Simulation summary

compound & space group & system & functional & remark & result & experimental value \\
\hline
NbAl3 & Pm-3m & - & HSE06 & - & calculated band gap 0.00 eV & NbAl3 (tI8 (Al3Ti type), I4/mmm): band gap = 0 eV (a metal, no gap) \\
ordered MgTe₀.₂₅S₀.₇₅ & Cm & - & LAK & - & electron effective mass 0.30 electron masses & - \\
two-layer pseudowollastonite (CaSiO₃) & - & Hf incorporated on the Ca sublattice (site 2 of 2), 1 in 6 & HSE06 & doubtful: two programs disagree under PBEsol & largest spin moment on one atom 0.628 μB & - \\
La₃GeS₂ & Immm & - & r2SCAN+rVV10 & - & volume 27.2 Å³ per atom & - \\